Within PET-MAD-S 1.6 (machine-learned potential), Ti3SiGe5 [C2] is found to have a bulk elastic modulus of 109 GPa.
Within PBEsol, SbTeSe [P-1] (remark: doubtful: the k-mesh, or the interpolation on it, may be too coarse) is found to have a bulk elastic modulus of 23 GPa.
Ta3Ru4Al [R-3m] was studied in PBEsol, where its bulk elastic modulus equals 266 GPa.
Ti3CoSi2 [Pnnm] was studied in SevenNet-l3i5 (machine-learned potential), where its bulk elastic modulus equals 180 GPa.
Ir2CoAl [P3m1] was studied in MACE-MPA-0 (machine-learned potential), where its bulk elastic modulus equals 219 GPa.
Ti2NbGe6 [C222] was studied in PET-OMAD-S (machine-learned potential), where its bulk elastic modulus equals 127 GPa.
NbPt3S8 [P-3m1] was studied in rVV10, where its bulk elastic modulus equals 47 GPa.
Within MACE-MPA-0 (machine-learned potential), CoRuAg3Cu3 [P2/m] is found to have a bulk elastic modulus of 128 GPa.